Q: What does PBEsol give for In substituting for Hg in a sheet of HgI2 (1 in 8) (remark: doubtful)?
A: The WF is 4.76 eV.

Q: What does BEEF-vdW give for the ordered PbSnSe0.5Te1.5(100) surface (C2/m, #12) (14.5-Å-thick slab)?
A: The EA is 4.30 eV.